DFT results

- Ce-doped anatase TiO2 (I41/amd) with 1.56% of the Ti sites substituted (4.6×10²⁰ cm⁻³), periodic array of neutral dopants, at the undoped r2SCAN lattice, no spin-orbit coupling: TASK on r2SCAN geometries (remark: not checked against measurements) mean energy of the Ce f level in the conduction band (above the valence band edge) 3.43 eV, bottom of the Ce f level in the conduction band (above the valence band edge) 3.14 eV, top of the Ce f level in the conduction band (above the valence band edge) 3.65 eV, filling of the Ce f level in the conduction band 0.0 %, share on Ce of the Ce f level in the conduction band 75 %